DFT results

According to hybrid DFT (HSE06), Ta₆CrOsRu₄ [#71] has a ΔEf of -0.4 eV/atom.
At the DFT (PBEsol) level, LaCoNb2O7Br [P4/mmm] (+0.75% biaxial strain in the (001) plane) shows a calculated Eg of 0.0 eV.
According to DFT (r2SCAN), Sr₄Ag₃Sn [#25] (biaxially strained by +2% in the (001) plane) has an a-axis length of 4.613 angstrom, a cell parameter along the b axis of 4.930 angstrom, a unit-cell edge length c of 11.76 angstrom, a D_calc of 4.922 g/cm3, a ⟨dNN⟩ of 3.136 angstrom and a shortest Sn nearest-neighbour distance of 2.956 angstrom.
At the PET-MAD-S 1.6 (machine-learned potential) level, Mg₃Zn₃S₂Se₄ [#156] shows a ΔEf of -1.2 eV/atom.
According to hybrid DFT (HSE06), TiNiC2 [P4/nmm] has a volume of 9 Å³/atom.
According to MACE-MPA-0 (machine-learned potential), PdCu₄ [#84] has a ΔEf of -0.1 eV/atom.
According to DFT (PBEsol), BiSb₃S₃Te₃ [#44] has a ΔEf of 0.0 eV/atom.
According to TM, TaRh [P4/mmm] has a ΔEf of -0.5 eV/atom.